Calculated properties

## bare (0001)-oriented ruthenium surface, ordered monolayer of the phosphonic acid C11H25O3P (R-PO(OH)2 → RPO3H* + ½ H2, R = undecyl), molecular coverage 3.97 nm⁻², 1 per periodic cell
BEEF-vdW on rev-vdW-DF2 geometries results
remark: this kind of calculation missed its lab check; such changes were mostly too negative
change in work function after coating (Δφ): -2.30 eV

## gaseous PtCpMe3
PBE0-D3(BJ) results
dipole moment μ: 1.57 D
HOMO level: -6.34 eV
calculated HOMO/LUMO gap, ΔE_H-L: 6.05 eV
E_ZPVE: 511.5 kJ/mol
S⦵(298 K): 453 J/(mol K)
harmonic ν̃ of the most intense IR band: 3042 cm⁻¹

## InGaZnO₄ (amorphous, low density, 5.53 g/cm³), O atom (bonded to 3 In and 1 Zn; 3.53 Å from the defect) at an O vacancy (charge 0; the missing O was bonded to 1 Ga and 2 Zn; nearest metals Ga at 1.4 Å, Zn at 1.8 Å, Ga at 2.9 Å, Zn at 3.1 Å and Ga at 3.8 Å)
DFT-r2SCAN results
remark: not checked against measurements; a learned potential made the glass; with the core hole its sign may differ
ΔE_B(O 1s, initial state) with respect to the pristine-film O average: -0.12 eV
initial-state contribution to the O 1s binding energy shift, referenced to the same atom with no defect present: -0.03 eV

## unsupported (010) nanosheet comprising 6 cationic layers of orthorhombic Pca21-Hf₀.₅Zr₀.₅O₂, polar axis: c, ordering: alternate Hf and Zr planes, adsorbate loading per face: 4 H₂O per 27 Å²
r2SCAN+rVV10 results
remark: not checked against measurements
layer-averaged cation Bader charge (cation layer 1 from the surface, mean of top and bottom): 2.68 e
layer-averaged cation Bader charge (cation layer 2 from the surface, mean of top and bottom): 2.67 e
layer-averaged cation Bader charge (cation layer 3 from the surface, mean of top and bottom): 2.67 e

## (111) face of Si with one Si–H bond per top-layer atom, ordered monolayer of the alkyne C12H5F17 (Si-H* + R-C≡CH → Si-CH=CHR*, R = 1H,1H,2H,2H-perfluorodecyl), molecular coverage 2.61 nm⁻², 1 per periodic cell
BEEF-vdW on rev-vdW-DF2 geometries results
remark: not checked against measurements
average reaction energy per adsorbate (uncoated surface and gas as reference, negative = favourable): -2.70 eV

## amorphous Ga-Zn mixed oxide with a molar Ga-to-Zn ratio of 1:2, Zn atom (bonded to 4 O; 3.20 Å from the defect) at an O vacancy holding one H (charge +1; as H on metal; the missing O was bonded to 4 Zn; nearest metals Zn at 1.8 Å, Zn at 2.0 Å, Zn at 2.5 Å, Zn at 3.0 Å and Ga at 3.0 Å)
DFT-r2SCAN results
remark: not checked against measurements; a learned potential made the glass; without the cell's charged background, about 0.2 eV higher per unit of positive charge; with the core hole its sign may differ
ΔE_B(Zn 1s, initial state) with respect to the pristine-film Zn average: 0.40 eV
initial-state contribution to the Zn 1s binding energy shift, referenced to the same atom with no defect present: -0.03 eV

## gas-phase ion-pair production with cation rearrangement (e⁻ + B(CF₃)₃ → B(CF₃)₂⁺ + CF₃⁻ + e⁻)
PBE0-D3(BJ)//ωB97X-D3(BJ) results
remark: not checked against measurements
thermodynamic threshold energy at 0 K: 8.43 eV

## a free-standing (001) film of 6 cation layers cut from polar orthorhombic (Pca21) Hf0.5Zr0.5O2, polar axis c, Hf and Zr in alternate planes, 1×2 cell, with 2 × (OH⁻ added on the positive face and H⁺ added on the negative face), doped with 1 La for Hf and 1 interstitial H per 53 Å² cell, dopants in the outermost cation layer at the polarization's negative face
one-shot HSE06 on r2SCAN+rVV10 orbitals and geometries results
remark: the same calculation in r2SCAN+rVV10 missed its lab check; includes a lasting rearrangement of the host with the dopants in the middle
E_seg vs. slab center (negative favors segregation): -2.211 eV per La